Be2Zn3CdSe2Te4 in C2, -1% uniaxial strain along [100] by PET-OMat-S (machine-learned potential) => strain energy 0.375 meV per atom, uniaxial normal stress (compression negative) -0.452 GPa
ordered Ge0.75Si0.25 in P-4m2, No. 115, ε_[001] = +1.5%, uniaxial by r²SCAN-L => strain energy 3.143 meV per atom, uniaxial normal stress (compression negative) 1.632 GPa
GaAl2N3 in I-4m2, +0.8% uniaxial strain along [100] by r2SCAN meta-GGA => strain energy 0.653 meV per atom, uniaxial normal stress (compression negative) 2.563 GPa
Cs3TeO4F in P-43m, No. 215, (111) plane strained biaxially by +3%, remaining dimensions unchanged by SevenNet-l3i5+D3(BJ) (machine-learned potential) => strain energy 7.390 meV per atom, average in-plane normal stress (+ tensile, − compressive) 1.335 GPa
Ga2PN in P4/mmm, +2.4% biaxial strain in the (001) plane, other dimensions held by PET-OMAD-S (machine-learned potential) => strain energy 13.45 meV per atom, average in-plane normal stress (+ tensile, − compressive) 6.328 GPa
ordered MgHf0.5Ti0.5O3 in R3, No. 146, ε_[0001] = +0.75%, uniaxial by SevenNet-0 (machine-learned potential) => strain energy 0.385 meV per atom, uniaxial normal stress (compression negative) 1.492 GPa
alpha-silver aluminium oxide, [0001]–[11-20] shear strain: +1.5% by SG4 => strain energy 0.140 meV per atom, shearing stress 0.256 GPa
lead monotelluride (PbTe) in P63/mmc, No. 194, biaxially strained by +1.2% in the (11-20) plane by TM => strain energy 1.812 meV per atom, average in-plane normal stress (+ tensile, − compressive) 0.720 GPa
CaIn2PbBr6 in R3, No. 146, ε_[0001] = -3%, uniaxial by SevenNet-0 (machine-learned potential) => strain energy 1.172 meV per atom, uniaxial normal stress (compression negative) -0.332 GPa
TiTaSb in I4/mmm, No. 139, [001]–[110] shear strain: +5.4% by SevenNet-0 (machine-learned potential) => strain energy -0.132 meV per atom, shearing stress 0.079 GPa
potassium tantalum oxide (KTaO3) in Pm-3m, No. 221, [001]–[110] shear strain: +3.6% by DFT (PBEsol) => strain energy 5.106 meV per atom, shearing stress 3.592 GPa
ordered In1.5Al0.5S3 in Cm, No. 8, [100]–[010] shear strain: +1.2% by r²SCAN+D3(BJ) (remark: doubtful: the cells may differ in a second way, such as a distortion that only some of them made, so their differences needn't come from the stated change) => strain energy -0.381 meV per atom, shearing stress 0.120 GPa
Ba2LaTaO6 in C2/m, No. 12, (001) plane strained biaxially by -3%, remaining dimensions unchanged by PET-OMAD-S (machine-learned potential) => strain energy 23.34 meV per atom, average in-plane normal stress (+ tensile, − compressive) -8.259 GPa
SrBi2O6 in P-31m, No. 162, biaxially strained by +4.5% in the (10-10) plane by SCAN+rVV10 => strain energy 22.44 meV per atom, average in-plane normal stress (+ tensile, − compressive) 5.035 GPa
BaWSe4 in I41/amd, No. 141, biaxially strained by -2% in the (001) plane by r2SCAN meta-GGA => strain energy 4.058 meV per atom, average in-plane normal stress (+ tensile, − compressive) -0.947 GPa
Mo2S2SeTe in Cm, +2% biaxial strain in the (100) plane, other dimensions held by r²SCAN+D3(BJ) => strain energy 11.47 meV per atom, average in-plane normal stress (+ tensile, − compressive) 4.378 GPa